{"compound": "HoPtSb", "space_group": "F-43m", "system": "(210) surface", "method": "r2SCAN", "γ_surf [J/m^2]": 1.35}
{"compound": "(001)-oriented SnMgAsP surface", "space_group": "Cc", "method": "r2SCAN", "γ_surf [J/m^2]": 0.81}
{"compound": "(001)-oriented Nb₄Ta₄AuAg₇O₂₄ surface", "space_group": "I4mm", "method": "r2SCAN", "remark": "perhaps lowered by a distortion", "γ_surf [J/m^2]": 0.90}
{"compound": "(101̄1)-oriented α-AlTi₃C₂ surface", "method": "LDA", "γ_surf [J/m^2]": 2.59}
{"compound": "(021)-oriented LiScC₂N₄ surface", "space_group": "Pbcn", "method": "r2SCAN+rVV10", "γ_surf [J/m^2]": 0.76}
{"compound": "(101̄1)-oriented AlFe₈ surface", "space_group": "R3̄", "method": "r2SCAN", "γ_surf [J/m^2]": 2.50}
{"compound": "(0001)-oriented 2H-MoSeS surface", "method": "r2SCAN+rVV10", "γ_surf [J/m^2]": 0.21}
{"compound": "(112̄)-oriented BaMnAs₂O₈ surface", "space_group": "C2/m", "method": "r2SCAN+U", "γ_surf [J/m^2]": 0.68}
{"compound": "(110)-oriented SnInCuS₄ surface", "space_group": "Imma", "method": "r2SCAN", "remark": "may be polar", "γ_surf [J/m^2]": 0.51}
{"compound": "(0001)-oriented Bi₂SrO₆ surface", "space_group": "P3̄1m", "method": "r2SCAN+rVV10", "remark": "perhaps lowered by a distortion", "γ_surf [J/m^2]": 1.61}
{"compound": "(110)-oriented MoLu₂O₆ surface", "space_group": "C2/c", "method": "r2SCAN", "γ_surf [J/m^2]": 0.86}
{"compound": "(112)-oriented CoNb₁₅B₁₆ surface", "space_group": "Cmm2", "method": "r2SCAN", "γ_surf [J/m^2]": 3.32}
{"compound": "(001)-oriented ReZrHf₁₄O₃₂ surface", "space_group": "P1", "method": "r2SCAN", "γ_surf [J/m^2]": 1.50}
{"compound": "YbSi3", "space_group": "I4/mmm", "system": "(310) surface", "method": "r2SCAN", "γ_surf [J/m^2]": 1.08}
{"compound": "(001)-oriented IrPTe surface", "space_group": "Pbca", "method": "r2SCAN", "γ_surf [J/m^2]": 0.74}
{"compound": "Mg3RhSn", "space_group": "Cmcm", "system": "(110) surface", "method": "PBEsol", "γ_surf [J/m^2]": 0.99}